Crystal	Symmetry	Method	Result
FeAg2GeS4	I-4	DFT (r2SCAN)	per-atom electron population of the occupied Ge(4p) states 2.1; per-atom electron population of the occupied S(3p) states 4.8; S 3p-band center vs. VBM (occupied states) -3.81 eV
CuSCN	P63mc	DFT (r2SCAN)	per-atom electron population of the occupied Cu(3d) states 9.7; Cu 3d-band center vs. VBM (occupied states) -2.06 eV; per-atom electron population of the occupied C(2p) states 2.2; C 2p-band center vs. VBM (occupied states) -5.88 eV; per-atom electron population of the occupied N(2p) states 3.7; N 2p-band center vs. VBM (occupied states) -5.78 eV
Bi2Ni3	Ibam	DFT (r2SCAN)	per-atom electron population of the occupied Ni(3d) states 8.9; DOS-weighted average of E − EF over occupied Ni 3d states -1.77 eV; per-atom electron population of the occupied Bi(6s) states 1.9; DOS-weighted average of E − EF over occupied Bi 6s states -10.96 eV; per-atom electron population of the occupied Bi(6p) states 3.3; DOS-weighted average of E − EF over occupied Bi 6p states -3.10 eV
PrFe4Sb12	Im-3	DFT (r2SCAN)	per-atom electron population of the occupied Sb(5p) states 3.3; DOS-weighted average of E − EF over occupied Sb 5p states -3.24 eV
K6Au2ICl3	C2/m	r2SCAN+rVV10	per-atom electron population of the occupied Cl(3p) states 5.8; Cl 3p-band center vs. VBM (occupied states) -2.28 eV
ZnGaAl	C2/m	DFT (r2SCAN)	per-atom electron population of the occupied Zn(3d) states 9.9; DOS-weighted average of E − EF over occupied Zn 3d states -7.86 eV; per-atom electron population of the occupied Ga(4s) states 1.3; DOS-weighted average of E − EF over occupied Ga 4s states -6.05 eV; per-atom electron population of the occupied Ga(4p) states 2.4; DOS-weighted average of E − EF over occupied Ga 4p states -3.93 eV
Ru5TaHf2B2	P4/mbm	DFT (r2SCAN)	per-atom electron population of the occupied Hf(5d) states 2.8; DOS-weighted average of E − EF over occupied Hf 5d states -2.63 eV; per-atom electron population of the occupied Ta(5d) states 3.7; DOS-weighted average of E − EF over occupied Ta 5d states -2.93 eV; per-atom electron population of the occupied Ru(4d) states 7.3; DOS-weighted average of E − EF over occupied Ru 4d states -2.70 eV
NiAgF3	Cmcm	r2SCAN+U	per-atom electron population of the occupied Ag(4d) states 10; Ag 4d-band center vs. VBM (occupied states) -0.66 eV; per-atom electron population of the occupied Ni(3d) states 8.2; Ni 3d-band center vs. VBM (occupied states) -2.41 eV; per-atom electron population of the occupied F(2p) states 5.7; F 2p-band center vs. VBM (occupied states) -3.84 eV
HgBiI	C2/m	r2SCAN+rVV10	per-atom electron population of the occupied Bi(6s) states 1.9; Bi 6s-band center vs. VBM (occupied states) -10.25 eV; per-atom electron population of the occupied Bi(6p) states 3.1; Bi 6p-band center vs. VBM (occupied states) -1.90 eV; per-atom electron population of the occupied Hg(5d) states 10; Hg 5d-band center vs. VBM (occupied states) -6.71 eV
SrBiO5N	Cm	DFT (r2SCAN)	per-atom electron population of the occupied O(2p) states 4.7; O 2p-band center vs. VBM (occupied states) -3.29 eV
HgTeO3 (mercury(II) tellurite)	P-1	DFT (r2SCAN)	per-atom electron population of the occupied O(2p) states 5.0; O 2p-band center vs. VBM (occupied states) -2.57 eV
GaZr2C	R3m	DFT (r2SCAN)	per-atom electron population of the occupied Zr(4d) states 2.9; DOS-weighted average of E − EF over occupied Zr 4d states -2.35 eV; per-atom electron population of the occupied Ga(4s) states 1.3; DOS-weighted average of E − EF over occupied Ga 4s states -5.61 eV; per-atom electron population of the occupied Ga(4p) states 2.2; DOS-weighted average of E − EF over occupied Ga 4p states -1.80 eV
Ta4Cr3	P6/mmm	DFT (r2SCAN)	per-atom electron population of the occupied Ta(5d) states 4.0; DOS-weighted average of E − EF over occupied Ta 5d states -2.12 eV; per-atom electron population of the occupied Cr(3d) states 5.1; DOS-weighted average of E − EF over occupied Cr 3d states -1.82 eV
B-type erbium monosilicate	-	DFT (r2SCAN)	per-atom electron population of the occupied Er(5d) states 1.2; Er 5d-band center vs. VBM (occupied states) -2.47 eV; per-atom electron population of the occupied Si(3p) states 0.9; Si 3p-band center vs. VBM (occupied states) -3.88 eV; per-atom electron population of the occupied O(2p) states 5.0; O 2p-band center vs. VBM (occupied states) -2.05 eV
Fe8Ni3Ba2Sb2O22	C2/m	r2SCAN+U	per-atom electron population of the occupied Sb(5s) states 0.7; Sb 5s-band center vs. VBM (occupied states) -9.04 eV; per-atom electron population of the occupied Sb(5p) states 1.1; Sb 5p-band center vs. VBM (occupied states) -5.63 eV; per-atom electron population of the occupied O(2p) states 5.2; O 2p-band center vs. VBM (occupied states) -3.88 eV
UPaCs2Se6	Fm-3m	r2SCAN+rVV10	per-atom electron population of the occupied U(5f) states 2.9; U 5f-band center vs. VBM (occupied states) -1.19 eV; per-atom electron population of the occupied Se(4p) states 4.4; Se 4p-band center vs. VBM (occupied states) -2.05 eV
Sn2NaAs2	R-3m	r2SCAN+rVV10	per-atom electron population of the occupied Sn(5s) states 1.5; DOS-weighted average of E − EF over occupied Sn 5s states -6.73 eV; per-atom electron population of the occupied Sn(5p) states 2.3; per-atom electron population of the occupied As(4s) states 1.7; DOS-weighted average of E − EF over occupied As 4s states -10.44 eV; per-atom electron population of the occupied As(4p) states 3.8
C5H7NO	P2_1/c	r2SCAN+rVV10	per-atom electron population of the occupied C(2p) states 2.6; C 2p-band center vs. VBM (occupied states) -5.01 eV; per-atom electron population of the occupied H(1s) states 0.6; H 1s-band center vs. VBM (occupied states) -5.90 eV; per-atom electron population of the occupied O(2p) states 4.7; O 2p-band center vs. VBM (occupied states) -3.33 eV
IrCoLi4O6	C2	r2SCAN+U	per-atom electron population of the occupied Co(3d) states 7.2; Co 3d-band center vs. VBM (occupied states) -3.00 eV; per-atom electron population of the occupied Ir(5d) states 6.4; Ir 5d-band center vs. VBM (occupied states) -4.62 eV; per-atom electron population of the occupied O(2p) states 5.1; O 2p-band center vs. VBM (occupied states) -3.95 eV
ordered Hf0.25Zr0.75Nb2	R3m	DFT (r2SCAN)	per-atom electron population of the occupied Hf(5d) states 2.7; DOS-weighted average of E − EF over occupied Hf 5d states -1.11 eV; per-atom electron population of the occupied Zr(4d) states 2.9; DOS-weighted average of E − EF over occupied Zr 4d states -1.05 eV; per-atom electron population of the occupied Nb(4d) states 4.3; DOS-weighted average of E − EF over occupied Nb 4d states -1.46 eV
AgMg2Ba	Cmcm	DFT (r2SCAN)	per-atom electron population of the occupied Ba(5p) states 6.0; DOS-weighted average of E − EF over occupied Ba 5p states -14.14 eV; per-atom electron population of the occupied Ag(4d) states 9.9; DOS-weighted average of E − EF over occupied Ag 4d states -5.21 eV
Rh4ScCa2Sb3	P-4m2	DFT (r2SCAN)	per-atom electron population of the occupied Sc(3d) states 1.8; DOS-weighted average of E − EF over occupied Sc 3d states -2.34 eV; per-atom electron population of the occupied Rh(4d) states 8.6; DOS-weighted average of E − EF over occupied Rh 4d states -2.58 eV; per-atom electron population of the occupied Sb(5s) states 1.6; DOS-weighted average of E − EF over occupied Sb 5s states -10.33 eV
Pd6CrTi	P4/mmm	DFT (r2SCAN)	per-atom electron population of the occupied Ti(3d) states 2.6; DOS-weighted average of E − EF over occupied Ti 3d states -2.58 eV; per-atom electron population of the occupied Cr(3d) states 4.8; DOS-weighted average of E − EF over occupied Cr 3d states -1.61 eV; per-atom electron population of the occupied Pd(4d) states 9.3; DOS-weighted average of E − EF over occupied Pd 4d states -2.95 eV
Ir2La5O12	C2/m	DFT (r2SCAN)	per-atom electron population of the occupied La(5d) states 1.1; La 5d-band center vs. VBM (occupied states) -3.41 eV; per-atom electron population of the occupied La(4f) states 0.2; La 4f-band center vs. VBM (occupied states) -2.51 eV; per-atom electron population of the occupied Ir(5d) states 6.5; Ir 5d-band center vs. VBM (occupied states) -3.96 eV
bixbyite-type uranium sesquinitride	-	DFT (r2SCAN)	per-atom electron population of the occupied U(6d) states 1.7; DOS-weighted average of E − EF over occupied U 6d states -4.06 eV; per-atom electron population of the occupied U(5f) states 2.7; DOS-weighted average of E − EF over occupied U 5f states -1.57 eV; per-atom electron population of the occupied N(2p) states 3.7; DOS-weighted average of E − EF over occupied N 2p states -3.57 eV
KNaPb2F6	P21/c	DFT (r2SCAN)	per-atom electron population of the occupied F(2p) states 5.7; F 2p-band center vs. VBM (occupied states) -2.77 eV
GaPbCsF6	P312	DFT (r2SCAN)	per-atom electron population of the occupied Ga(4s) states 0.4; Ga 4s-band center vs. VBM (occupied states) -5.56 eV; per-atom electron population of the occupied Ga(4p) states 0.6; Ga 4p-band center vs. VBM (occupied states) -3.77 eV; per-atom electron population of the occupied F(2p) states 5.6; F 2p-band center vs. VBM (occupied states) -2.39 eV
monoclinic erbium pentaphosphate	-	DFT (r2SCAN)	per-atom electron population of the occupied Er(5d) states 1.1; Er 5d-band center vs. VBM (occupied states) -3.75 eV; per-atom electron population of the occupied P(3p) states 1.1; P 3p-band center vs. VBM (occupied states) -5.93 eV; per-atom electron population of the occupied O(2p) states 4.9; O 2p-band center vs. VBM (occupied states) -3.07 eV
IrVTi2	P4/mmm	DFT (r2SCAN)	per-atom electron population of the occupied Ti(3d) states 2.9; DOS-weighted average of E − EF over occupied Ti 3d states -2.04 eV; per-atom electron population of the occupied V(3d) states 3.9; DOS-weighted average of E − EF over occupied V 3d states -1.48 eV; per-atom electron population of the occupied Ir(5d) states 8.0; DOS-weighted average of E − EF over occupied Ir 5d states -3.74 eV
GaZrGe	Cmcm	DFT (r2SCAN)	per-atom electron population of the occupied Zr(4d) states 3.2; DOS-weighted average of E − EF over occupied Zr 4d states -2.24 eV; per-atom electron population of the occupied Ga(4s) states 1.1; DOS-weighted average of E − EF over occupied Ga 4s states -6.05 eV; per-atom electron population of the occupied Ga(4p) states 2.1; DOS-weighted average of E − EF over occupied Ga 4p states -3.05 eV
IrPdF6	P-31c	DFT (r2SCAN)	per-atom electron population of the occupied Pd(4d) states 8.3; Pd 4d-band center vs. VBM (occupied states) -2.16 eV; per-atom electron population of the occupied Ir(5d) states 6.4; Ir 5d-band center vs. VBM (occupied states) -3.36 eV; per-atom electron population of the occupied F(2p) states 5.5; F 2p-band center vs. VBM (occupied states) -4.87 eV
FeMg2AsO6	R3	r2SCAN+U	per-atom electron population of the occupied O(2p) states 5.2; O 2p-band center vs. VBM (occupied states) -2.48 eV